According to DFT-r2SCAN, ordered TaVSi<sub>2</sub>Sb<sub>1.5</sub>P<sub>0.5</sub> (No. 107) has an average volume per atom of 16.6 Å3/atom.

At the DFT-r2SCAN level, RuCoNi<sub>2</sub>Si<sub>8</sub> (No. 123) shows an average volume per atom of 13.3 Å3/atom.

According to DFT-PBEsol, BaCl<sub>4</sub> (No. 2) has an average volume per atom of 27.7 Å3/atom.

At the PET-OMAD-S (machine-learned potential) level, Sn<sub>4</sub>Ge<sub>3</sub>Pb<sub>3</sub> (No. 160) shows a bulk modulus B of 40 GPa.